GGA-PBEsol gives LuNiSn4 (Cmcm) (wavelength: 633, thickness: 10) a minimum ħω_p over polarizations of 2.73 eV, a middle principal plasma frequency normalised by the highest of 0.89, an optical reflectivity at a wavelength of 633 nm of 65 %, a quasi-static Q_LSPR (−ε_1/ε_2) at 633 nm of 0.29, a CIELAB lightness of 84 and a CIE a* of -2.
HSE06+D3 predicts that SiSbH (Cmc2_1) has a theoretical direct gap E_g^dir of 2.04 eV, a density of 4.37 g/cc and an energy relative to the most stable decomposition products of 129 meV per atom.
r2SCAN meta-GGA predicts that LiNbMoO6 (R3) has an enthalpy of formation of -2.45 eV/atom.
G0W0 with spin-orbit coupling gives SrHg2O2 (C2/m) a theoretical electronic band gap of 2.99 eV.
r2SCAN meta-GGA predicts that Li2CoSi (F-43m) has a maximum local moment m_max of 0.98 μB, a magnetization of 0.00 T, an absolute value of the spin polarization at E_F of 0.0 % and an energy change from FM to the most stable non-FM ordering of -17 meV per magnetic atom.
HSE06 hybrid DFT gives K4SeS (P4/mmm) a theoretical direct gap E_g^dir of 3.10 eV.
r2SCAN meta-GGA predicts that CoNiBeSi (F-43m) has an average volume per atom of 9.7 Å³ per atom.
GGA-PBEsol gives Pd2CuZn (Fm-3m) a minimum eigenvalue of the electron-phonon resistivity tensor ρ_e-ph at 300 K of 2.63 uOhm cm, a maximum-to-minimum directional resistivity ratio of 1.00, a phonon-limited electrical resistivity at 77 K from the Ziman formula of 0.46 uOhm cm, a temperature coefficient of the phonon-limited resistivity at 300 K of 0.355 % per K, a Drude transport lifetime τ_tr at T = 300 K of 55.8 fs and a Drude plasma frequency ω_p from PBEsol of 5.77 eV.
Boltzmann equation in PET-MAD, on a structure that the potential relaxed and DFT didn't predicts that PdZrSe2S2 (P-3m1) (temperature: 300) has a ratio of coherences' conductivity κ_C to total lattice thermal conductivity at 300 K (Boltzmann equation, machine-learned force field) of 0.0 %, a MLIP-BTE ratio of four-phonon to total scattering for heat-conducting modes at T = 300 K of 6 % and a MLIP-BTE mean free path Λ_50 at 50% thermal conductivity accumulation at 300 K of 64.6 nm.
r2SCAN meta-GGA predicts that Na2Al2O(BO3)2 (P312) (remark: without LO-TO splitting) has a highest optical phonon frequency at Γ of 1284 cm-1.
r²SCAN+rVV10 predicts that Cs2PdP2 (Cmcm) has an average volume per atom of 31.1 Å³ per atom.
HSE06 hybrid DFT predicts that Dy4B7N7Cl12 (P3) (remark: 4f levels left out) has a theoretical direct gap E_g^dir of 3.73 eV.
r²SCAN+rVV10 predicts that K3NaHfTe4 (Pnma) has a density of 3.98 g/cc, an energy relative to the most stable decomposition products of 44 meV per atom and an E_coh of 3.43 eV/atom.
GGA-PBE predicts that Zr3Os2Pt (P-3m1) has a net magnetization of 0.00 Bohr magnetons per atom.
r²SCAN+rVV10 gives LiBeSb (Pnma) an enthalpy of formation of -0.27 eV/atom.
GGA-PBEsol predicts that LiMg2Pt2 (Immm) has a minimum eigenvalue of the electron-phonon resistivity tensor ρ_e-ph at 300 K of 5.36 uOhm cm, a maximum-to-minimum directional resistivity ratio of 1.20, a phonon-limited electrical resistivity at 77 K from the Ziman formula of 1.05 uOhm cm, a temperature coefficient of the phonon-limited resistivity at 300 K of 0.364 % per K, a Drude transport lifetime τ_tr at T = 300 K of 24.7 fs and a Drude plasma frequency ω_p from PBEsol of 5.76 eV.
r²SCAN+rVV10, from the optical spectrum predicts that HgIn2Sn2 (P2_1/m) has a Drude plasma energy ħω_p of 6.37 eV.
r2SCAN meta-GGA predicts that CaNi2Zn3 (P6/mmm) has a density of 6.36 g/cc, an energy relative to the most stable decomposition products of -37 meV per atom, an E_coh of 2.94 eV/atom and a density of states at the Fermi energy of 0.50 per eV per atom.
r2SCAN meta-GGA gives NaZnF3 (R3c) a net magnetization of 0.00 Bohr magnetons per atom.
r2SCAN meta-GGA gives YCu2Ag3 (P6/mmm) an average volume per atom of 18.1 Å³ per atom.
r2SCAN meta-GGA gives AgPbF (F-43m) an average volume per atom of 20.6 Å³ per atom.
perturbation theory for the dielectric response (r²SCAN) gives Li2CdTeI2 (Imm2) a high-frequency dielectric constant ε_∞ used in the polaron model of 4.16.
r2SCAN meta-GGA predicts that WMo4As2Se8 (Imm2) (remark: without LO-TO splitting) has a highest optical phonon frequency at Γ of 347 cm-1.
r2SCAN meta-GGA predicts that TiCuGaSi (Pmmm) has an electrical resistivity at 300 K of 10.8 uOhm cm.
r²SCAN+D4 predicts that LiAuC2 (P-6m2) has a density of 5.98 g/cc and an energy relative to the most stable decomposition products of 473 meV per atom.
r²SCAN+U gives SrCo2O4 (P2_1/m) an average volume per atom of 11.5 Å³ per atom.
r2SCAN meta-GGA gives KTiO(BO3) (P3c1) an enthalpy of formation of -2.80 eV/atom.
HSE06 hybrid DFT gives KClF2 (P4/mmm) a high-frequency dielectric constant of 2.15, a lowest Γ-point optical vibrational wavenumber of 52 cm-1 and a highest zone-centre phonon wavenumber with the longitudinal-optical (LO) correction of 605 cm-1.
r²SCAN+rVV10 gives YCu3Te3 (R-3) a largest principal effective mass of holes of 0.64 m_0, a separation ΔE between the top valence band and the next lower band at the hole band edge of 0.00 eV, a smallest vertical gap to the next band up among states near the conduction band edge of 0.18 eV, a smallest separation ΔE_min to the next band for near-edge hole states of 0.00 eV and a limited electron DOS mass of 1.93 m_0.
r²SCAN+rVV10 gives LaSbSe (I4/mmm) a density of 6.73 g/cc, an energy relative to the most stable decomposition products of 20 meV per atom, an E_coh of 5.00 eV/atom and a density of states at the Fermi energy of 0.09 per eV per atom.
r²SCAN+rVV10 predicts that ZrOSCl6 (P-1) has a net magnetization of 0.00 Bohr magnetons per atom.
HSE06, of the electrons alone, at long wavelengths gives Na2(H2O2)2(O2) (C2/m) a Δn of 0.033 and a refraction index of 1.372.